Task: estimate the r2SCAN+rVV10 result for a substrate-free (100) film of beta-Ga$_2$O$_3$ (C2/m) made up of 6 cationic layers (indexed on a 12.2 × 3.0 × 5.8 Å cell, 2×1 cell, bare, doped with 1 Sc for Ga per 35 Å² cell, dopants in the middle layers) (remark: not checked against measurements).
Answer: mean effective coordination number of Sc 5.8, mean bond length of Sc 2.075 Å, mean Bader charge of Sc 2.12 e and mean change in the bond vectors far from the dopants 0.01 Å